Simulation summary

With HISS, we obtain for interstitial O near the interface of amorphous Al2O3 on amorphous InGaZnO4 (5.0 Å into the amorphous Al2O3 from interface 2, bonded to 1 O at charge +2, bonded to 3 Al at charge -2, Fermi level at the VBM of amorphous InGaZnO4, against O2 molecules) (remark: one site in one model; its depth differs with its charge; not checked against measurements) a formation energy (charge +1) of -0.69 eV and a formation energy (charge -2) of 5.99 eV.
With rev-vdW-DF2, we obtain for N$_{2}$H$_{4}$* → NH$_{2}$NH* + H* on Mo(321) precovered with 2.7 CH$_{2}$CHCH$_{2}$/nm² (surface cell area 1.11 nm²) (remark: this method missed its lab check on clean surfaces' barriers) a reverse activation barrier from the separately adsorbed products of 1.39 eV and an energy of the transition state less that on the clean surface, both relative to the gas of 0.32 eV.
Calculations on the band of the C-C stretch of CH bonded to two C and Ru (the 3rd highest in wavenumber of 4 such; one mode per cell) at the reacting site after the step RuCp2 → C10H9Ru* + H* (RuCp2 dissociates at a C-H bond of a ring) on bare Ru(0001) (1.0 nm² cell) with DFT (PBEsol) (remark: not checked against measurements; the product may have lower forms) yield an infrared intensity (per cell, field normal to the surface) of 4.1 km/mol.
With DD-PBE0 on HSE06 geometries, we obtain for Al on Si's site next to Mg on Si's site in 4H-SiC (P63mc) (4H polytype, charge 0, spin 3/2, on the hexagonal site of Si and the quasi-cubic site of Si, about Cs symmetry, nucleus: C with 3 Si at 1.86 to 1.87 Å and 1 Mg at 2.12 Å, 3.53 Å from the atom with the most spin) an isotropic ¹³C hyperfine coupling a of 11.0 MHz, an axial ¹³C hyperfine coupling b (A∥ = a + 2b) of 14.0 MHz and a net spin on the atom (in its Voronoi cell) of 0.453 electrons.
With binary-encounter-Bethe (BEB) theory on G0W0 levels//ωB97X-D3(BJ), we obtain for gaseous AsOF2 (name: difluorooxoarsenic) (remark: not checked against measurements) a total electron-impact ionization cross section at 15 eV of 0.250 Å², a total electron-impact ionization cross section at 20 eV of 1.32 Å², a total electron-impact ionization cross section at 30 eV of 3.43 Å², a total electron-impact ionization cross section at 50 eV of 5.63 Å², a total electron-impact ionization cross section at 70 eV of 6.48 Å² and a total electron-impact ionization cross section at 100 eV of 6.78 Å².
Calculations on near-interface H interstitial in Al$_{2}$O$_{3}$/Si(001) (d = 1.0 Å into a-Al$_{2}$O$_{3}$ from the lower Si(001) interface (#2), bound to 1 O (q = +1) and to 1 Si (q = -1)) with DFT (r2SCAN) (remark: one site in one model; one charge is only metastable; the glass itself may hold the carrier; its rebonding leaves an atom further out short of a bond; the same calculation in HSE06 missed its lab check) yield a transition level above valence band of Si (+1/0) of 1.75 eV.
With LAK with a full core hole on r²SCAN geometries, we obtain for an O atom (of a hydroxyl; neighbours Zn at 1.98 Å (which has 4 O), Zn at 2.02 Å (4 O), Zn at 2.03 Å (4 O); H at 1.008 Å; 1.01 Å from the defect) at interstitial H (charge +1; as a hydroxyl; nearest metals Zn at 2.4 Å, Zn at 2.5 Å, Zn at 2.5 Å, Zn at 2.6 Å and Zn at 2.6 Å) in amorphous Ga-Zn oxide (Ga:Zn = 1:5) (1 eV broadening, energy scale calibrated to ZnO's measured peak) (remark: not checked against measurements; a learned potential made the glass) a peak cross-section of the O K-edge absorption (1st of 2 peaks) of 0.91 Mb and a peak cross-section of the O K-edge absorption (2nd of 2 peaks) of 1.65 Mb.
With r²SCAN+rVV10, we obtain for a zero-bias MIM junction of FE HfO$_{2}$(001) (Pca2_1) with Pt(110) on both sides (8 cation planes thick, fcc Pt strained to fit the film, abrupt single-domain model, polarization counted from cubic fluorite, polarized from bottom to top, with one O moved from the film's outermost layer into the electrode at the bottom interface, one per 79 Å², neutral cell, planes counted from the interface that the polarization points away from) (remark: not checked against measurements; the electrode is strained by up to 6.2%; an electrode reconstructed; the defect may be spread over several sites) a defect-induced band shift relative to the Fermi level in cation plane 7 of -0.14 eV and a defect-induced band shift relative to the Fermi level in cation plane 8 of -0.13 eV.
Calculations on C on Si's site next to Ge on Si's site in beta-Si3N4 (P63/m) (in its lowest form at each charge) with hybrid DFT (HSE06) (remark: the supercell may bias an open shell's anisotropy; its two charges lie on unlike sites or axes; a charge isn't stable at this strain; not checked against measurements) yield a transition level above the valence band top at a hydrostatic volume change of -1.5% (0/-1) of 4.333 eV and a transition level above the valence band top at +2% biaxial strain in the (001) plane (0/-1) of 4.074 eV.
With optB88-vdW//rev-vdW-DF2, we obtain for H$_{2}$* → 2 H* on Al/Ni-terminated NiAl(110) with 8.5 CH$_{3}$ per nm² preadsorbed (surface cell area 0.94 nm²) (remark: not checked against measurements) a reaction energy (each species adsorbed separately) of -0.27 eV.
Calculations on aluminum incorporated on the gallium sublattice next to calcium incorporated on the gallium sublattice in monoclinic Ga$_{2}$O$_{3}$ (charge -1, on the Ga site with 6 O at 1.94 to 2.07 Å, atom: Al with 6 O at 1.82 to 2.00 Å, part of the defect) with HSE06 ΔSCF on r²SCAN geometries (remark: such values missed their lab check, which had only other elements) yield a core-level Al 2p binding-energy shift (relative to Al on Ga's site at charge 0) of -0.57 eV.
With G0W0@ωB97X-D3(BJ)//ωB97X-D3(BJ), we obtain for gaseous Re(NH2) (name: amidorhenium) (remark: not checked against measurements) a binding energy of occupied level 7 (counted from the highest, with levels of like energy grouped) of 13.9 eV, a binding energy of occupied level 8 (counted from the highest, with levels of like energy grouped) of 14.2 eV, a binding energy of occupied level 9 (counted from the highest, with levels of like energy grouped) of 16.7 eV and a binding energy of occupied level 10 (counted from the highest, with levels of like energy grouped) of 26.2 eV.
With DFT (r2SCAN), we obtain for an In atom (bonded to 6 O; 3.95 Å from the defect) at an O vacancy with one H 3.1 Å away (charge -1; as H on metal; the missing O was bonded to 3 Ga; the metals nearest to the vacant site are Ga at 1.6 Å, Ga at 2.3 Å, Ga at 2.6 Å, Ga at 3.0 Å and Zn at 3.2 Å) in amorphous InGaZnO_x (In/Ga/Zn molar ratio 1/4/1) (remark: not checked against measurements; a learned potential made the glass; it may ionize in a larger cell; metals trap two of the electrons, and in HSE06 such forms are almost never as stable as charge +1; includes a lasting rearrangement of the glass; without the cell's charged background, about 0.2 eV higher per unit of positive charge; with the core hole its sign may differ) an initial-state In 1s binding-energy shift (relative to its element's mean in the defect-free film) of 0.46 eV and an initial-state In 1s binding-energy shift (relative to the same atom without the defect) of -0.04 eV.
Calculations on a Zn atom (bonded to 4 O; 3.69 Å from the defect) at an O vacancy (charge +2; the missing O was bonded to 4 Zn; nearest metals Zn at 2.2 Å, Zn at 2.4 Å, Zn at 2.5 Å, Zn at 2.8 Å and Zn at 3.5 Å) in indium zinc oxide (amorphous, 1 In per 3 Zn) with LAK on r²SCAN geometries (remark: such values missed their lab check; a learned potential made the glass; the sign means little, as η is near 1) yield a quadrupole coupling C_Q of ⁶⁷Zn of -26.3 MHz.
With DFT (r2SCAN), we obtain for iron diffusing interstitially in cubic Mo3 Si1 (Pm$\bar{3}$n) (remark: not checked against measurements) a migration barrier (in all three dimensions) of 0.92 eV and a solution energy at the highest saddle (against bulk Fe) of 6.20 eV.
Calculations on the gas-phase ion-pair formation e⁻ + AlCl2(StBu) → AlCl2⁻ + StBu⁺ (rearranged) + e⁻ with CCSD(T)//ωB97X-D3(BJ) (remark: not checked against measurements) yield a thermochemical threshold energy at 0 K of 7.99 eV.